Calculated properties

crystal, method, remark, result
Si₅₀S₅₀ glass, r2SCAN+rVV10, a learned potential made the glass, harmonic specific heat at 500 K 0.767 kJ/(kg K); harmonic specific heat at 600 K 0.785 kJ/(kg K)
amorphous Si50La39Zr11 oxide, r2SCAN+rVV10, a learned potential made the glass, harmonic specific heat at 100 K 0.199 kJ/(kg K); harmonic specific heat at 150 K 0.289 kJ/(kg K); harmonic specific heat at 200 K 0.358 kJ/(kg K); harmonic specific heat at 250 K 0.412 kJ/(kg K); harmonic specific heat at room temperature 0.455 kJ/(kg K); harmonic specific heat at 400 K 0.516 kJ/(kg K)